formula & system & functional & remark & energy relative to the polar Pca21 film [meV per formula unit] \\
\hline
Hf$_{0.5}$Zr$_{0.5}$O$_2$ in space group Pca2₁ (No. 29) & ε$_{xx}$ = ε$_{yy}$ = 0% referred to the polar phase's (111) plane, this phase's own lowest-energy orientation, one SQS realization, Hf$_{16}$Zr$_{16}$O$_{64}$ & r2SCAN+rVV10 & not checked against measurements & 0.0 \\
antipolar o-Hf$_{0.5}$Zr$_{0.5}$O$_2$ (Pbca) with Ti substituted at 6.25% of the cation sites & ε$_{xx}$ = ε$_{yy}$ = +2% referred to the polar phase's (111) plane, this phase's own lowest-energy orientation, one SQS realization, Hf$_{15}$Zr$_{15}$Ti$_2$O$_{64}$ & DFT-PBEsol & not checked against measurements & 5.4 \\
P21/c monoclinic phase of Hf$_{0.5}$Zr$_{0.5}$O$_2$ with Sc dopants at 6.25% of cation sites and charge-neutralizing O vacancies at 1.56% of sites & ε$_{xx}$ = ε$_{yy}$ = -2% referred to the polar phase's (001) plane, this phase's own lowest-energy orientation, one SQS realization, Hf$_{15}$Zr$_{15}$Sc$_2$O$_{63}$ & DFT (LDA) & not checked against measurements & -30.5 \\
tetragonal (P42/nmc) HfO$_2$:Ba with Ba at a cation-site fraction of 3.12% and compensating V_O at an O-site fraction of 1.56% & ε$_{xx}$ = ε$_{yy}$ = +1% referred to the polar phase's (111) plane, this phase's own lowest-energy orientation, one SQS realization, Hf$_{31}$BaO$_{63}$ & DFT (LDA) & the same calculation in r2SCAN+rVV10 missed its lab check; the tetragonal cell is distorted, and is tetragonal only on average & 34.3 \\
P21/c monoclinic phase of ZrO$_2$ with Ba dopants at 3.12% of cation sites and charge-neutralizing O vacancies at 1.56% of sites & ε$_{xx}$ = ε$_{yy}$ = +1% referred to the polar phase's (001) plane, this phase's own lowest-energy orientation, one SQS realization, Zr$_{31}$BaO$_{63}$ & DFT (r2SCAN) & not checked against measurements & -31.7 \\
ZrO$_2$ in space group Pca2₁ (No. 29) & in-plane cell vectors of the polar phase's (111) plane scaled by +2% biaxial strain, own orientation of lowest energy & DFT-PBEsol & not checked against measurements & 0.0 \\
P21/c monoclinic phase of HfO$_2$ with Al dopants at 6.25% of cation sites and charge-neutralizing O vacancies at 1.56% of sites & ε$_{xx}$ = ε$_{yy}$ = -2% referred to the polar phase's (001) plane, this phase's own lowest-energy orientation, one SQS realization, Hf$_{30}$Al$_2$O$_{63}$ & r2SCAN+rVV10 & not checked against measurements & -32.2 \\
HfO$_2$:Ce (Pca2₁, Ce on 6.25% of cation sites) & ε$_{xx}$ = ε$_{yy}$ = -1% referred to the polar phase's (111) plane, this phase's own lowest-energy orientation, one SQS realization, Hf$_{30}$Ce$_2$O$_{64}$ & DFT (LDA) & not checked against measurements & 0.0 \\
tetragonal (P42/nmc) Hf0.5Zr0.5O2 with Ge on 6.25% of the cation sites & clamped to the polar phase's (001) plane at 0% biaxial strain, in its own lowest orientation, one quasi-random Hf15Zr15Ge2O64 cell & DFT (LDA) & the same calculation in r2SCAN+rVV10 missed its lab check; the tetragonal cell is distorted, and is tetragonal only on average & 3.3 \\
gadolinium-doped Hf$_{0.5}$Zr$_{0.5}$O$_2$, antipolar orthorhombic phase (Pbca), 6.25% of cation sites doped, 1.56% of oxygen sites vacant as compensation & ε$_{xx}$ = ε$_{yy}$ = -2% referred to the polar phase's (001) plane, this phase's own lowest-energy orientation, one SQS realization, Hf$_{15}$Zr$_{15}$Gd$_2$O$_{63}$ & HSE06 on r2SCAN+rVV10 geometries & not checked against measurements & -39.8 \\
antipolar Pbca phase of HfO$_2$ & in-plane cell vectors of the polar phase's (001) plane scaled by -3% biaxial strain, own orientation of lowest energy & DFT (r2SCAN) & not checked against measurements & -92.9 \\
antipolar orthorhombic (Pbca) ZrO$_2$ co-doped with 6.25 cat.% Y and 6.25 cat.% Ta & ε$_{xx}$ = ε$_{yy}$ = 0% referred to the polar phase's (001) plane, this phase's own lowest-energy orientation, one SQS realization, Zr$_{28}$Y$_2$Ta$_2$O$_{64}$ & DFT-PBEsol & not checked against measurements & -10.8 \\
tetragonal (P42/nmc) Hf$_{0.5}$Zr$_{0.5}$O$_2$:Ca with Ca at a cation-site fraction of 3.12% and compensating V_O at an O-site fraction of 1.56% & ε$_{xx}$ = ε$_{yy}$ = -1% referred to the polar phase's (111) plane, this phase's own lowest-energy orientation, one SQS realization, Zr$_{16}$Hf$_{15}$CaO$_{63}$ & DFT (r2SCAN) & the same calculation in r2SCAN+rVV10 missed its lab check; the tetragonal cell is distorted, and is tetragonal only on average & 30.9 \\
polar orthorhombic (Pca21) Hf0.5Zr0.5O2 with Y on 6.25% of the cation sites and compensating vacancies on 1.56% of the O sites & clamped to the polar phase's (111) plane at +3% biaxial strain, in its own lowest orientation, one quasi-random Hf15Zr15Y2O63 cell & r2SCAN+rVV10 & not checked against measurements & 0.0 \\
substoichiometric polar Pca2_1 HfO$_2$ with uncompensated oxygen vacancies occupying 1.56% of the O sublattice & epitaxially matched to polar-phase (111) at +2% in-plane biaxial strain, oriented to minimize its own energy, Hf$_{32}$O$_{63}$ cell & DFT (r2SCAN) & not checked against measurements & 0.0 \\
tetragonal (P42/nmc) ZrO$_2$ doped with 6.25 at.% Ti (cation basis) & ε$_{xx}$ = ε$_{yy}$ = -3% referred to the polar phase's (001) plane, this phase's own lowest-energy orientation, one SQS realization, Zr$_{30}$Ti$_2$O$_{64}$ & DFT-PBEsol & the same calculation in r2SCAN+rVV10 missed its lab check & -12.0 \\